{"formula": "wurtzite-structure Al0.67Sc0.33N with 2.08% of its cation sites occupied by La", "case": "zero stress, single Al31Sc16LaN48 SQS, monodomain state", "xc": "HSE06", "remark": "not checked against measurements", "C11 [GPa]": 301, "C12 [GPa]": 145, "C13 [GPa]": 132, "C33 [GPa]": 208, "C44 [GPa]": 99}
{"formula": "w-AlN with Mg at 12.5% of the metal sites and charge-balancing vacancies at 4.17% of the N sites", "case": "zero stress, single Al42Mg6N46 SQS, monodomain state", "xc": "LDA", "remark": "not checked against measurements", "C11 [GPa]": 328, "C12 [GPa]": 130, "C13 [GPa]": 107, "C33 [GPa]": 286, "C44 [GPa]": 96}
{"formula": "wurtzite AlN with Zn on 16.7% of the cation sites and Si on 16.7% of the cation sites", "case": "(0001) film at 0% biaxial strain, one quasi-random Al32Zn8Si8N48 cell, single domain", "xc": "LDA", "remark": "not checked against measurements", "C11 [GPa]": 379, "C12 [GPa]": 141, "C13 [GPa]": 112, "C33 [GPa]": 383, "C44 [GPa]": 105}
{"formula": "polar orthorhombic (Pca21) Hf0.5Zr0.5O2 with Al on 6.25% of the cation sites, Si on 3.12% of the cation sites and compensating vacancies on 1.56% of the O sites", "case": "stress-free, one quasi-random Zr15Hf14Al2SiO63 cell, single domain, axis 1 the long one and 3 along the polarization as counted from fluorite", "xc": "r2SCAN+rVV10", "remark": "not checked against measurements; the polar phase is strongly distorted", "C11 [GPa]": 300, "C22 [GPa]": 392, "C33 [GPa]": 399, "C23 [GPa]": 139, "C13 [GPa]": 93, "C12 [GPa]": 122}
{"formula": "calcium- and tantalum-codoped wurtzite AlN, with 16.7% and 8.33% of cation sites occupied, respectively", "case": "zero stress, single Al36Ca8Ta4N48 SQS, monodomain state", "xc": "HSE06", "remark": "not checked against measurements", "C11 [GPa]": 290, "C12 [GPa]": 125, "C13 [GPa]": 112, "C33 [GPa]": 247, "C44 [GPa]": 85}
{"formula": "polar orthorhombic (Pca21) ZrO2 with Gd on 6.25% of the cation sites and compensating vacancies on 1.56% of the O sites", "case": "(001) film at +2% biaxial strain, one quasi-random Zr30Gd2O63 cell, single domain, axis 1 the long one and 3 along the polarization as counted from fluorite", "xc": "r2SCAN", "remark": "not checked against measurements", "C11 [GPa]": 222, "C22 [GPa]": 341, "C33 [GPa]": 346, "C23 [GPa]": 110, "C13 [GPa]": 71, "C12 [GPa]": 66}
{"formula": "polar orthorhombic (Pca21) Hf0.5Zr0.5O2 with Zn on 3.12% of the cation sites and compensating vacancies on 1.56% of the O sites", "case": "(111) film, -2% biaxial strain, Zr16Hf15ZnO63 SQS cell, single domain, axis 1 = long axis, axis 3 ∥ P (fluorite reference)", "xc": "r2SCAN+rVV10", "remark": "not checked against measurements", "C11 [GPa]": 414, "C22 [GPa]": 400, "C33 [GPa]": 386, "C23 [GPa]": 135, "C13 [GPa]": 133, "C12 [GPa]": 170}
{"formula": "polar orthorhombic (Pca21) HfO2 with Pb on 6.25% of the cation sites and compensating vacancies on 3.12% of the O sites", "case": "stress-free, one quasi-random Hf30Pb2O62 cell, single domain, axis 1 the long one and 3 along the polarization as counted from fluorite", "xc": "r2SCAN", "remark": "not checked against measurements", "C11 [GPa]": 340, "C22 [GPa]": 355, "C33 [GPa]": 358, "C23 [GPa]": 115, "C13 [GPa]": 94, "C12 [GPa]": 119}
{"formula": "Pca2₁ HfO2 with 6.25% Ti on the cation sites", "case": "(111) film, 0% biaxial strain, Hf30Ti2O64 SQS cell, single domain, axis 1 = long axis, axis 3 ∥ P (fluorite reference)", "xc": "PBEsol", "remark": "not checked against measurements", "C11 [GPa]": 363, "C22 [GPa]": 390, "C33 [GPa]": 382, "C23 [GPa]": 124, "C13 [GPa]": 104, "C12 [GPa]": 137}
{"formula": "beryllium- and tin-codoped wurtzite GaN, with 12.5% and 12.5% of cation sites occupied, respectively", "case": "zero stress, single Ga36Be6Sn6N48 SQS, monodomain state", "xc": "HSE06", "remark": "not checked against measurements", "C11 [GPa]": 345, "C12 [GPa]": 125, "C13 [GPa]": 96, "C33 [GPa]": 362, "C44 [GPa]": 95}
{"formula": "wurtzite AlN co-doped with Zn on 8.33% of cation sites and O on 8.33% of anion sites", "case": "zero stress, single Al44Zn4N44O4 SQS, monodomain state", "xc": "r2SCAN", "remark": "not checked against measurements", "C11 [GPa]": 381, "C12 [GPa]": 133, "C13 [GPa]": 105, "C33 [GPa]": 370, "C44 [GPa]": 113}
{"formula": "wurtzite AlN co-doped with Ti on 8.33% of cation sites and C on 8.33% of anion sites", "case": "zero stress, single Al44Ti4C4N44 SQS, monodomain state", "xc": "LDA", "remark": "not checked against measurements", "C11 [GPa]": 374, "C12 [GPa]": 149, "C13 [GPa]": 123, "C33 [GPa]": 314, "C44 [GPa]": 111}